First-principles data

NbCu3 in Fm-3m, cubic by mBEEF -> density of states within about 0.2 eV of the Fermi level 0.355 states/eV per atom, mean Fermi velocity 4.252 10⁵ m/s
NbW4Mo in C2/m, monoclinic by r2SCAN meta-GGA -> density of states within about 0.2 eV of the Fermi level 0.377 states/eV per atom, shear modulus (Hill average) 140.5 GPa, Young's modulus (Hill average) 362.4 GPa, Poisson's ratio (Hill average) 0.290, longitudinal speed of sound in a polycrystal 5.474 km/s, transverse speed of sound in a polycrystal 2.978 km/s
ordered Y2Se0.5Te2.5 in C2/m, monoclinic, ε_biax = -2.4% in the (010) plane by SG4 -> density of states within about 0.2 eV of the Fermi level 0.157 states/eV per atom
LiY2Cu2 in P4/mbm, tetragonal, P = 2 GPa by HSE06 hybrid DFT (remark: doubtful) -> density of states within about 0.2 eV of the Fermi level 0.715 states/eV per atom
CuAlSe2 in Pmn21, orthorhombic by SG4 -> density of states within about 0.2 eV of the Fermi level 0.022 states/eV per atom
VPd5Si in P4/mmm, on the lattice of TiPd5Si by DFT (PBEsol) -> density of states within about 0.2 eV of the Fermi level 0.671 states/eV per atom, spin polarisation near the Fermi level 84.43 %, shear modulus (Hill average) 78.66 GPa, Young's modulus (Hill average) 207.0 GPa, elastic constant C11 270.6 GPa, elastic constant C12 153.5 GPa
CdMg5 in P-62m, hexagonal by vdW-DF2 -> density of states within about 0.2 eV of the Fermi level 0.372 states/eV per atom
Cu2In3Bi in Fmm2, orthorhombic by r2SCAN meta-GGA -> density of states within about 0.2 eV of the Fermi level 0.382 states/eV per atom
CaIrSn2 in Cmcm, orthorhombic, sheared by +1.5% between the [010] and [001] axes by DFT (PBEsol) -> density of states within about 0.2 eV of the Fermi level 0.370 states/eV per atom, energy relative to the unstrained cell 0.689 meV/atom, shear stress 0.669 GPa
RuSi in P21/c, monoclinic by r2SCAN meta-GGA -> density of states within about 0.2 eV of the Fermi level 0.479 states/eV per atom
ZrTi3Co2Si2 in Pm, on the lattice of ZrTi3Co2Ge2 by r2SCAN meta-GGA -> density of states within about 0.2 eV of the Fermi level 0.906 states/eV per atom
HfZrMn4 in F-43m, spins parallel by WC -> density of states within about 0.2 eV of the Fermi level 1.023 states/eV per atom, spin polarisation near the Fermi level 39.49 %, largest spin moment on one atom 0.817 μB
La2BiAs in P4/mmm, tetragonal, P = 0.5 GPa by SCAN+rVV10 -> density of states within about 0.2 eV of the Fermi level 0.083 states/eV per atom
MnIrCoAl in P4/nmm, +2.4% uniaxial strain along [001], other dimensions held by rVV10 -> density of states within about 0.2 eV of the Fermi level 0.703 states/eV per atom, spin polarisation near the Fermi level 80.79 %, largest spin moment on one atom 3.083 μB, magnetocrystalline anisotropy (positive for an easy axis) 0.229 meV/atom, magnetocrystalline anisotropy per volume (positive for an easy axis) 2.730 MJ/m³, orbital moment of the most magnetic element 0.065 μB
YCu4Al2 in I4/mmm, tetragonal, ε_biax = -3.6% in the (001) plane by DFT (PBEsol) -> density of states within about 0.2 eV of the Fermi level 0.377 states/eV per atom, energy relative to the unstrained cell 37.88 meV/atom, mean in-plane stress, positive in tension -12.22 GPa
orthorhombic PdSi by DFT (PBEsol) -> density of states within about 0.2 eV of the Fermi level 0.238 states/eV per atom, shear modulus (Hill average) 68.62 GPa, Young's modulus (Hill average) 181.6 GPa, Poisson's ratio (Hill average) 0.323, longitudinal speed of sound in a polycrystal 5.847 km/s, transverse speed of sound in a polycrystal 2.988 km/s
Y4SeO2 in R-3m, rhombohedral, ε_biax = +1% in the (11-20) plane by v2-sregTM -> density of states within about 0.2 eV of the Fermi level 0.479 states/eV per atom
Pt5CuP in P4/mmm, tetragonal, uniaxial [100] strain of +1.2% by DFT-LDA -> density of states within about 0.2 eV of the Fermi level 0.768 states/eV per atom, energy relative to the unstrained cell 0.995 meV/atom, uniaxial stress, positive in tension 1.942 GPa
CaLaCu2Si4 in Amm2, orthorhombic by HSE06 hybrid DFT -> density of states within about 0.2 eV of the Fermi level 0.259 states/eV per atom
La2Rh2PdSn3 in Amm2, orthorhombic by r2SCAN meta-GGA -> density of states within about 0.2 eV of the Fermi level 0.573 states/eV per atom
Co3AgCu4 in P2/m, monoclinic by WC -> density of states within about 0.2 eV of the Fermi level 0.871 states/eV per atom, spin polarisation near the Fermi level -61.67 %, largest spin moment on one atom 1.642 μB
InAlNSb in P3m1 by LAK -> density of states within about 0.2 eV of the Fermi level 0.256 states/eV per atom
RbLiIrCl6 in P312, trigonal by DFT-LDA -> density of states within about 0.2 eV of the Fermi level 0.849 states/eV per atom, spin polarisation near the Fermi level -50.32 %, largest spin moment on one atom 0.489 μB
AuIn2SnBi in P3m1 by r²SCAN+rVV10 -> density of states within about 0.2 eV of the Fermi level 0.455 states/eV per atom
Sn8Pb in I4/mmm, tetragonal by DFT (PBEsol) (remark: doubtful) -> density of states within about 0.2 eV of the Fermi level 0.489 states/eV per atom
Ti2CrCoPt2Al2 in Pmmm, orthorhombic, uniaxial [100] strain of +1.5% by AM05 -> density of states within about 0.2 eV of the Fermi level 0.484 states/eV per atom, spin polarisation near the Fermi level 3.41 %, largest spin moment on one atom 0.420 μB
Hf6SnBi2 in P-62m, hexagonal by DFT (PBEsol) -> density of states within about 0.2 eV of the Fermi level 0.430 states/eV per atom, shear modulus (Hill average) 36.78 GPa, Young's modulus (Hill average) 99.92 GPa, elastic constant C11 169.5 GPa, elastic constant C12 113.4 GPa, elastic constant C13 86.04 GPa
Mn4Fe3Pt in Fmmm, orthorhombic, with the lattice vectors of Mn4Fe3Ni by r2SCAN meta-GGA -> density of states within about 0.2 eV of the Fermi level 0.653 states/eV per atom, spin polarisation near the Fermi level 54.18 %, largest spin moment on one atom 2.947 μB
FeCr2SnO6 in R3, rhombohedral by r2SCAN meta-GGA -> density of states within about 0.2 eV of the Fermi level 0.497 states/eV per atom, spin polarisation near the Fermi level 100 %, largest spin moment on one atom 3.696 μB
SrAg4Zn in P-6m2, hexagonal, ε_biax = +2% in the (0001) plane by r2SCAN meta-GGA (remark: doubtful) -> density of states within about 0.2 eV of the Fermi level 0.409 states/eV per atom
Pd2Co3Pt2Ni in I-4m2, tetragonal, ε_biax = -0.75% in the (100) plane by r2SCAN meta-GGA (remark: doubtful: the cells may differ in a second way, such as a distortion that only some of them made, so their differences needn't come from the stated change) -> density of states within about 0.2 eV of the Fermi level 0.781 states/eV per atom
MnPdGa2 in P4/mmm, tetragonal by MS2 (remark: not the ground state) -> density of states within about 0.2 eV of the Fermi level 0.354 states/eV per atom, mean Fermi velocity 5.139 10⁵ m/s, spin polarisation near the Fermi level -30.36 %, largest spin moment on one atom 2.379 μB